Simulation summary

With r2SCAN, quasi-harmonic to first order, we obtain for double perovskite LiBa2OsO6 an average linear CTE at 300 K (r2SCAN) of 20.0 10⁻⁶/K, a r2SCAN-calculated mean Grüneisen constant at 300 K of 2.12 and a constant-volume thermal pressure coefficient at 300 K from the r2SCAN functional of 5.42 MPa/K. Calculations on Sr3Mo2O7 (space group C2/c) with r2SCAN+U yield a ΔHf of -2.72 eV per atom. With the bands' velocities (r2SCAN, with PBEsol's spin-orbit correction), we obtain for pyrite-type platinum dibismuthide a plasma energy ħω_p (r2SCAN) of 2.08 eV. With r2SCAN+rVV10, we obtain for a (0001) slab of Ga2SeS (space group P-3m1, #164) an E_surf of 0.13 J m⁻². Calculations on Mg3MnTe4 (space group P-3m1, #164) with r2SCAN meta-GGA yield a maximum local magnetic moment of 4.48 μ_B, a μ0M of 0.00 T and an energy gain of the FM state over the most stable alternative spin configuration of -6 meV per magnetic atom. Calculations on Cu2Ti3O8 (space group C2/m) with Boltzmann equation in r2SCAN+U (remark: without scattering by spins) yield a r2SCAN+U Boltzmann-transport phonon thermal conductivity anisotropy factor (highest/lowest direction) at T = 300 K of 1.46, a minimum over directions of the lattice thermal conductivity κl at 300 K from Boltzmann transport using r2SCAN with a Hubbard U correction of 2.98 W/m·K and a r2SCAN+U direction-averaged lattice thermal conductivity κL at 300 K of 3.77 W/m·K. Calculations on pyrochlore Lu2Ti2O7 (space group Fd-3m) with HSE06 hybrid DFT yield a theoretical electronic band gap of 4.32 eV. Calculations on ZnCo3Fe8O16 (space group P1, #1) with r2SCAN+U yield a compression modulus of 190 GPa. With r2SCANh, we obtain for InGaN2 (space group I-42d, #122) a volume per atom of 13.2 Å3/atom. Calculations on Ga2Si4O11 (space group P1, #1) with DD-RSH-CAM with spin-orbit coupling yield a theoretical minimum direct energy gap less the fundamental gap with the dielectric-dependent range-separated hybrid DD-RSH-CAM of 0.12 eV. With r2SCAN+U with the gap of HSE06, with independent particles, we obtain for Sr3MnTi2O9 (space group P-3m1, #164) an extinction coefficient k of the film at 248 nm of 1.09 and an index of refraction of the film at 248 nm of 2.77. With HSEsol, we obtain for Lu2MoO6 (space group C2/c) a volume per atom of 11.9 Å3/atom. Calculations on a (0001) slab of Sr3(BO3)As (space group P6_3/mmc, #194) with r2SCAN+rVV10 (remark: may be polar) yield an E_surf of 1.05 J m⁻². With r2SCAN meta-GGA, we obtain for BaZrTe3 (space group Pnma) a r2SCAN high-frequency relative permittivity of 14.74. Calculations on a (11-1) slab of ZrSnO4 (space group P2/c, #13) with r2SCAN+rVV10 yield an E_surf of 1.54 J m⁻². Calculations on BeSnP2 (space group I-42d, #122) with an optimally tuned hybrid with spin-orbit coupling yield a theoretical electronic band gap of 1.63 eV. Calculations on AgAl3As2Te2 (space group P-4m2, #115) with DD-RSH-CAM with spin-orbit coupling yield a theoretical electronic band gap of 1.68 eV. Calculations on Ti4CO (space group I-4m2, #119) with r2SCAN meta-GGA yield a compression modulus of 176 GPa. With r2SCAN meta-GGA, we obtain for gamma-magnesium orthosilicate (temperature: 300, grain: 50) a lattice thermal conductivity along the most conductive direction at 300 K (BTE, r2SCAN) of 33.36 W/m·K, a lattice contribution to the thermal conductivity at 300 K (directional average, single isotope per element, r2SCAN + BTE) of 34.47 W/m·K, a four-phonon scattering fraction for heat-carrying modes at 300 K from the Boltzmann transport equation with r2SCAN of 3.4 %, a κ-weighted median phonon MFP (r2SCAN, BTE, 300 K) of 61.0 nm, a r2SCAN-BTE κl ∥ a at 300 K of 33.36 W/m·K and a BTE-calculated b-direction phonon thermal conductivity κph at 300 K in r2SCAN of 33.36 W/m·K. As measured, Mg2SiO4 (forsterite, Pnma) has a thermal conductivity of 5.03 W/(m K) (293 K). Calculations on Zr2InN MAX phase with r2SCAN meta-GGA yield a shear modulus of 86 GPa and an elastic modulus of 215 GPa. With r2SCAN meta-GGA, we obtain for Ga3VO7 (space group R3m, #160) a calculated density of 4.73 g/cc, an energy relative to competing phases of 22 meV per atom and an atomisation energy per atom of 5.21 eV per atom. With r2SCAN, quasi-harmonic to first order, we obtain for Sc5N4 (space group R-3m, #166) an average linear CTE at 300 K (r2SCAN) of 7.0 10⁻⁶/K, a linear thermal expansivity α averaged from 300 K to 1000 K using the r2SCAN meta-GGA of 8.2 10⁻⁶/K, a r2SCAN-calculated mean Grüneisen constant at 300 K of 1.24 and a constant-volume thermal pressure coefficient at 300 K from the r2SCAN functional of 3.11 MPa/K. With r2SCAN meta-GGA, we obtain for Co3NiSi8 (space group Pm-3m, #221) a shear modulus of 85 GPa and an elastic modulus of 223 GPa. With G0W0 from r2SCAN (with r2SCAN's spin-orbit coupling added), we obtain for MgHg2Se3 (space group Imm2, #44) a theoretical energy of the minimum direct gap above Eg in G₀W₀ with SO coupling of 0.00 eV.